TASK on r2SCAN geometries predicts that ZnO (P63mc) at a doping level of 2.6×10²¹ cm⁻³ (6.25% substitution of O by I) (periodic dopants in charge state q = 0, undoped lattice parameters from r2SCAN, w/o SOC) (remark: not checked against measurements) has an unfolded-band spectral weight at k_F of 63 %, an I character of the band at the Fermi surface of 1.4 % and a pre-doping band weight on the replaced atom at E_F of 3.6 %.
LAK on r2SCAN geometries gives GaN (P63mc) at a doping level of 1.2×10²¹ cm⁻³ (2.78% substitution of Ga by Zn) (periodic dopants in charge state q = 0, undoped lattice parameters from r2SCAN, w/o SOC) (remark: not checked against measurements) an unfolded-band spectral weight at k_F of 63 %, a Zn character of the band at the Fermi surface of 8.5 % and a pre-doping band weight on the replaced atom at E_F of 0.7 %.
LAK on r2SCAN geometries gives bismuth-doped 3C-SiC (F-43m) with [Bi_C] = 4.5×10²⁰ cm⁻³ (0.926% of that sublattice) (periodic dopants in charge state q = 0, undoped lattice parameters from r2SCAN, w/o SOC) (remark: not checked against measurements) an unfolded-band spectral weight at k_F of 60 %, a Bi character of the band at the Fermi surface of 3.6 % and a pre-doping band weight on the replaced atom at E_F of 0.2 %.
DFT-r2SCAN gives Ga-substituted 4H-SiC (P63mc, dopant concentration 3.8×10²⁰ cm⁻³, 0.781% of Si positions) (ordered array of neutral impurities on hexagonal (h) sites, 4 nearest-neighbor C, pure host's r2SCAN lattice, local symmetry 3m, spin-orbit coupling neglected) (remark: not checked against measurements; another form is close in energy, and other methods may prefer it) an unfolded-band spectral weight at k_F of 59 %, a Ga character of the band at the Fermi surface of 4.4 % and a pre-doping band weight on the replaced atom at E_F of 0.2 %.
TASK on r2SCAN+rVV10 geometries predicts that 2H-MoTe2 (P63/mmc) with a substitutional Ta_Mo density of 4.1×10²⁰ cm⁻³ (3.12% of the Mo sublattice) (layered bulk, neutral dopants in a periodic supercell, undoped r2SCAN+rVV10 lattice parameters, without SOC) (remark: not checked against measurements) has an unfolded-band spectral weight at k_F of 69 %, a Ta character of the band at the Fermi surface of 5.1 % and a pre-doping band weight on the replaced atom at E_F of 2.4 %.
LAK on r2SCAN geometries predicts that bulk InP (F-43m) in which Si substitutes for 6.25% of the In (N_Si = 1.2×10²¹ cm⁻³) (without spin-orbit coupling, r2SCAN+rVV10 cell size and shape kept as before doping, periodically spaced neutral dopants) (remark: not checked against measurements) has an unfolded-band spectral weight at k_F of 68 %, a Si character of the band at the Fermi surface of 9.3 % and a pre-doping band weight on the replaced atom at E_F of 3.6 %.
TASK on r2SCAN geometries gives SiGe (F-43m) with Bi on 3.12% of the Si sites (7.3×10²⁰ cm⁻³) (ordered alloy, periodic array of neutral dopants, at the undoped r2SCAN lattice, no spin-orbit coupling) (remark: not checked against measurements; the band is ill-defined at some k-points) an unfolded-band spectral weight at k_F of 57 %, a Bi character of the band at the Fermi surface of 8.6 % and a pre-doping band weight on the replaced atom at E_F of 1.5 %.
LAK on r2SCAN geometries gives diamond-cubic Si (Fd-3m) with 3.12% of its atoms replaced by Te (1.5×10²¹ cm⁻³) (periodic dopants in charge state q = 0, undoped lattice parameters from r2SCAN, w/o SOC) (remark: not checked against measurements) an unfolded-band spectral weight at k_F of 61 %, a Te character of the band at the Fermi surface of 15 % and a pre-doping band weight on the replaced atom at E_F of 3.1 %.